(100) Hf2CoGe2 surface [P4/mbm, tetragonal], 12.4 Å film
functional: HSEsol
density of states within about 0.2 eV of the Fermi level: 0.239 states/eV per atom

(110) CaV3O8 surface [C2/m, monoclinic], 14.0 Å film
functional: r2SCAN meta-GGA
mean distance to the nearest neighbour: 1.740 Å
distance between the film's outermost nuclei: 12.09 Å
shortest distance between two atoms: 1.598 Å

Sn2Se3 [R-3c]
functional: TM
density of states within about 0.2 eV of the Fermi level: 0.545 states/eV per atom

ScFeGa3 [Pm-3m, cubic]
functional: r2SCAN+rVV10
density of states within about 0.4 eV of the Fermi level: 0.457 states/eV per atom
spin polarisation near the Fermi level: -21.09 %
largest spin moment on one atom: 1.201 μB

Sc2VNi9 [P4/mmm, tetragonal], niobium replacing vanadium (Nb(V)), 1 in 4
functional: DFT (PBEsol)
density of states within about 0.4 eV of the Fermi level: 0.710 states/eV per atom

Al2B4PAs5 [Cm, monoclinic], neutral arsenic vacancy defect (VAs) (site 4 of 5), 36-atom cell, from the pure elements
functional: r2SCAN+D3(BJ)
formation energy: 2.66 eV

WMo5Co7 [R3m, rhombohedral], niobium replacing tungsten (NbW), 1 in 4
functional: DFT (PBEsol)
substitution energy: -0.45 eV

Ga4As3Bi [C2, monoclinic], sulfur replacing arsenic (SAs) (site 1 of 2), 1 in 18
functional: DFT-LDA
calculated gap between filled and empty levels: 0.000 eV

PdCrO4 [I41md, tetragonal], vanadium replacing chromium, 1 in 4
functional: HSE06 hybrid DFT
density of states within about 0.4 eV of the Fermi level: 0.015 states/eV per atom
net spin moment of the cell: 7 μB
largest spin moment on one atom: 2.451 μB

Au8Al [I4/mmm, tetragonal]
functional: HSE06 hybrid DFT
formation energy: -0.10 eV/atom

YZnGa [P63mc], Au substituting for Zn, 1 in 8
functional: r2SCAN meta-GGA
density of states within about 0.4 eV of the Fermi level: 0.257 states/eV per atom

PdNiZn5 [P4/mmm]
functional: HSE06 hybrid DFT
density of states within about 0.4 eV of the Fermi level: 0.290 states/eV per atom

CaPtAl, (10-10) film, about 12 Å thick (on the ordered crystal's own axes)
functional: r2SCAN meta-GGA
remark: doubtful
density of states within about 0.2 eV of the Fermi level: 0.447 states/eV per atom

SrPtWO6 [P312]
functional: SCAN+rVV10
remark: doubtful: it includes the strain energy of another functional's geometry
formation energy: -2.09 eV/atom

(010) Zr5NbC6 surface [C2/m, monoclinic], 4.9 Å film
functional: optPBE-vdW
density of states within about 0.2 eV of the Fermi level: 0.486 states/eV per atom

CuAuSn [F-43m, cubic]
functional: r2SCAN meta-GGA
volume: 18.9 Å³/atom